- an adlayer of atomic P on Si-terminated tetragonal MoSi2(112), 1.24 nm² cell: r²SCAN+rVV10//rev-vdW-DF2 (remark: not checked against measurements; the surface itself rearranges) adsorbate formation energy averaged over the layer, 7.3 nm⁻², with chemical potentials set by PH3(g) and H2(g) -0.75 eV
- adlayer of acac on Ru(10-15), 1.35 nm² cell, acac: acetylacetonate: optB88-vdW//rev-vdW-DF2 (remark: not checked against measurements; lies above a mixture of thinner and denser layers in rev-vdW-DF2) adsorbate formation energy, averaged over all adsorbates at 3.7/nm², with respect to CH4(g), H2O(g) and H2(g) 3.72 eV
- adlayer of CN on the Si-terminated (111) surface of CoSi2, lateral cell area: 1.12 nm²: optB88-vdW//rev-vdW-DF2 (remark: not checked against measurements; at best metastable in rev-vdW-DF2) adsorbate formation energy, averaged over all adsorbates at 9.9/nm², with respect to CH4(g), NH3(g) and H2(g) 2.71 eV
- an adlayer of CH on Mo(110), 1.12 nm² cell: r²SCAN+rVV10//rev-vdW-DF2 adsorbate formation energy averaged over the layer, 14.3 nm⁻², with chemical potentials set by CH4(g) and H2(g) 1.23 eV
- adsorbed layer of NH2 on Si-terminated C54-TiSi2(111), lateral cell area: 1.36 nm²: r²SCAN+rVV10//rev-vdW-DF2 (remark: not checked against measurements; the surface itself rearranges) adsorbate formation energy averaged over the layer, 2.9 nm⁻², with chemical potentials set by NH3(g) and H2(g) -0.81 eV, adsorbate formation energy averaged over the layer, 5.9 nm⁻², with chemical potentials set by NH3(g) and H2(g) -0.77 eV, adsorbate formation energy averaged over the layer, 10.3 nm⁻², with chemical potentials set by NH3(g) and H2(g) -0.56 eV
- an adlayer of OH on Ni/Si-terminated NiSi(010) (axes b < a < c), 1.16 nm² cell: optB88-vdW//rev-vdW-DF2 (remark: not checked against measurements; the surface itself rearranges; may be far too high, as forms that rebuild the surface were set aside) adsorbate formation energy averaged over the layer, 13.9 nm⁻², with chemical potentials set by H2O(g) and H2(g) -0.94 eV
- an adlayer of atomic Cl on Si-terminated TiSi(210) (axes b < c < a), 0.97 nm² cell: r²SCAN+rVV10//rev-vdW-DF2 (remark: not checked against measurements; at best metastable in rev-vdW-DF2; may be far too high, as forms that rebuild the surface were set aside) average formation energy per adsorbate at a coverage of 13.3 nm⁻², relative to gas-phase Cl2 -1.41 eV
- CH3O overlayer on CsCl-structured RuSi(110) with both Ru and Si exposed, lateral cell area: 0.97 nm²: optB88-vdW//rev-vdW-DF2 (remark: not checked against measurements) adsorbate formation energy, averaged over all adsorbates at 1.0/nm², with respect to CH4(g), H2O(g) and H2(g) 0.40 eV, adsorbate formation energy, averaged over all adsorbates at 2.1/nm², with respect to CH4(g), H2O(g) and H2(g) 0.44 eV, adsorbate formation energy, averaged over all adsorbates at 4.1/nm², with respect to CH4(g), H2O(g) and H2(g) 0.45 eV, adsorbate formation energy, averaged over all adsorbates at 5.1/nm², with respect to CH4(g), H2O(g) and H2(g) 0.48 eV, adsorbate formation energy, averaged over all adsorbates at 6.2/nm², with respect to CH4(g), H2O(g) and H2(g) 0.45 eV, adsorbate formation energy, averaged over all adsorbates at 8.2/nm², with respect to CH4(g), H2O(g) and H2(g) 0.50 eV
- B/Rh(211) adlayer system with atomic B, lateral cell area: 1.07 nm²: rev-vdW-DF2 (remark: the surface itself rearranges) adsorbate formation energy averaged over the layer, 3.7 nm⁻², with chemical potentials set by BH3(g) and H2(g) -2.02 eV, adsorbate formation energy averaged over the layer, 9.4 nm⁻², with chemical potentials set by BH3(g) and H2(g) -1.93 eV, adsorbate formation energy averaged over the layer, 10.3 nm⁻², with chemical potentials set by BH3(g) and H2(g) -1.92 eV, adsorbate formation energy averaged over the layer, 16.9 nm⁻², with chemical potentials set by BH3(g) and H2(g) -1.64 eV, adsorbate formation energy averaged over the layer, 20.6 nm⁻², with chemical potentials set by BH3(g) and H2(g) -1.55 eV, adsorbate formation energy averaged over the layer, 22.5 nm⁻², with chemical potentials set by BH3(g) and H2(g) -1.53 eV
- an adlayer of CN on Ir(111), 1.03 nm² cell: r²SCAN+rVV10//rev-vdW-DF2 adsorbate formation energy, averaged over all adsorbates at 1.0/nm², with respect to CH4(g), NH3(g) and H2(g) 2.55 eV, adsorbate formation energy, averaged over all adsorbates at 1.9/nm², with respect to CH4(g), NH3(g) and H2(g) 2.56 eV, adsorbate formation energy, averaged over all adsorbates at 3.9/nm², with respect to CH4(g), NH3(g) and H2(g) 2.61 eV, adsorbate formation energy, averaged over all adsorbates at 5.8/nm², with respect to CH4(g), NH3(g) and H2(g) 2.66 eV, adsorbate formation energy, averaged over all adsorbates at 6.8/nm², with respect to CH4(g), NH3(g) and H2(g) 2.74 eV, adsorbate formation energy, averaged over all adsorbates at 7.8/nm², with respect to CH4(g), NH3(g) and H2(g) 2.84 eV